Computed values

Q: What does r²SCAN+rVV10 give for K3TmBi2S6 [C2/m, monoclinic]?
A: The electron DOS effective mass is 1.1 m₀, the effective conduction band density of states (300 K) is 3.1e+19 per cm³, the E_CB2 − E_CB1 is 1.00 eV, the effective mass (holes) is 0.97 m₀, the mh* (DOS) is 6.6 m₀ and the valence band effective density of states Nv at 300 K is 4.3e+20 per cm³.

Q: What does r2SCAN give for double perovskite Sr2NdBiO6?
A: The electron DOS effective mass is 0.56 m₀, the effective conduction band density of states (300 K) is 1e+19 per cm³, the E_CB2 − E_CB1 is 0.31 eV, the effective mass (holes) is 3.9 m₀, the mh* (DOS) is 8.2 m₀ and the valence band effective density of states Nv at 300 K is 5.9e+20 per cm³.